Calculations on monoclinic ordered Ge0.75Si0.25 (C2/m) with GGA-PBEsol yield a lattice constant a of 7.944 Å, a lattice constant b of 7.949 Å, a lattice constant c of 6.878 Å, a density of 4.604 g/cm³, a mean distance to the nearest neighbour of 2.399 Å and a β of the conventional cell of 125.2 °.